We ran rev-vdW-DF2 on F/NiSi2(111) (Si-terminated surface) (least tightly bound of 5 adsorbed F per cell (9.8 per nm²), on its energetically most favorable site, with the others kept on the surface) (remark: metastable, as a structure with another adatom moved lies lower) and found that its lowest of the three F normal-mode frequencies in a rigid host is 20 1/cm, its frequency ν of the second stiffest of the three localized F modes with the host held fixed is 94 1/cm and its F local vibrational mode (LVM) frequency, highest of three, host frozen is 639 1/cm. When one additional F atom incorporated in an amorphous Ir45Ta55 matrix (one cell, ground-state site, nearby Ta at 2.12, 2.13, 2.15 and 2.67 Å) is calculated with DFT-r2SCAN (remark: a learned potential made the glass), the lowest of the three normal-mode frequencies of fluorine in a rigid host is 321 1/cm, the median of the three fluorine vibration frequencies in the frozen-host approximation is 345 1/cm and the ν_max of the three F modes (host fixed) is 436 1/cm. We ran rev-vdW-DF2 on atomic F on the Al/Rh-terminated RhAl(110) surface (the most weakly bound atom of an adsorbed layer of 10.6 F atoms/nm² (8 per cell), with the others left on the surface, most stable site) (remark: the layer reconstructs the surface, and other reconstructions may be lower; metastable, as a structure with another adatom moved lies lower) and found that its lowest of the three F normal-mode frequencies in a rigid host is 114 1/cm, its frequency ν of the second stiffest of the three localized F modes with the host held fixed is 205 1/cm and its F local vibrational mode (LVM) frequency, highest of three, host frozen is 344 1/cm. We ran rev-vdW-DF2 on F absorbed interstitially just under the Si-terminated PtSi(011) surface (axes b < a < c, weakest-bound F of an adlayer of 5.1 atoms/nm² (4 per cell) moved below the surface to its most stable site 2.37 to 4.73 Å deep, other F atoms left on the surface) and found that its lowest of the three F normal-mode frequencies in a rigid host is 175 1/cm, its frequency ν of the second stiffest of the three localized F modes with the host held fixed is 260 1/cm and its F local vibrational mode (LVM) frequency, highest of three, host frozen is 611 1/cm.